Simulation summary

Formula  Symmetry  Method  Result
Sr4Ba2As3O2  I4/mmm  r2SCAN+rVV10  C_abs/V of a small sphere in water (400–700 nm) 4.2 μm²/μm³; C_abs/V of a small sphere in water (700–1350 nm) 6.9 μm²/μm³
VMn2Se4  C2/m  DFT (r2SCAN)  d ln μ/d ln V of the magnetic moment μ 0.26; hydrostatic bulk modulus 67.7 GPa